DFT results

Cs₂KLaF₆ (P2₁/c, no. 14) by r²SCAN -> mean Bader basin volume (Cs) 37.6 Å³, mean Bader basin volume (K) 19.3 Å³, mean Bader basin volume (La) 18.8 Å³, mean Bader basin volume (F) 18.9 Å³